Calculated properties

Compound & Symmetry & System & Method & Remark & Result \\
\hline
cubic Zn3LiNaTe4 & P-43m & SL with (m, n) = (1, 1) & PBEsol+D3(BJ) & doubtful: it includes the strain energy of another functional's geometry & formation energy -0.44 eV per atom \\
orthorhombic ZnCd2Se2Te & Imm2 & - & PBEsol & - & mean electron effective mass 0.05 electron masses \\
rhombohedral TaHfCN & R3m & - & PBE & - & formation energy -1.14 eV per atom \\
orthorhombic TaScO4 & Cmmm & - & PBE & - & formation energy -3.16 eV per atom \\
Ge2SbBiSe5 & - & sheet, 2L, parallel, top-layer Se over bottom-layer Sb & LDA & doubtful & electron affinity 5.02 eV \\
hexagonal MoTiSiGe & P-6m2 & SL with (m, n) = (2, 2) & PET-OMAD-S (machine-learned potential) & - & formation energy -0.37 eV per atom \\
Sb2Se2Te & - & sheet, bilayer, 180° twist, Se on top of Te & HSE06 & - & electron affinity 4.61 eV \\
tetragonal In4P2SbAs & P-4m2 & SL with (m, n) = (1, 1) & r2SCAN & - & density 5.207 g/cm³; mean distance to the nearest neighbour 2.621 Å; lattice constant a 4.327 Å; lattice constant c 12.23 Å; mean distance from As to its 4 nearest neighbours 2.642 Å; mean distance from Sb to its 4 nearest neighbours 2.778 Å \\
Ta2Nb2AsP3 & Cm & 1 + 1 superlattice & PBE & - & density 9.079 g/cm³; mean distance to the nearest neighbour 2.548 Å; lattice constant a 11.99 Å; lattice constant b 3.365 Å; lattice constant c 6.765 Å; β of the conventional cell 106.4 ° \\
GaInTe2 & - & sheet, 2L, θ = 180°, Te atop Te & PBE+D3(BJ) & - & lattice constant a 4.177 Å; mean distance to the nearest neighbour 2.690 Å; height between the outermost atoms 14.71 Å; spacing of the two layers' centres 9.385 Å \\
orthorhombic Zn2SeS & Pmn21 & - & PBEsol & - & volume 20.7 Å³ per atom \\
tetragonal In2AsSb & P-4m2 & - & PBEsol & - & volume 31.4 Å³ per atom \\